Q: What does HSE give for a neutral B vacancy (site 5 of 6) in B6As5Sb (space group Pm) (48-atom cell, from the pure elements) (remark: doubtful: it includes the strain energy of another functional's geometry)?
A: The formation energy is 2.63 eV.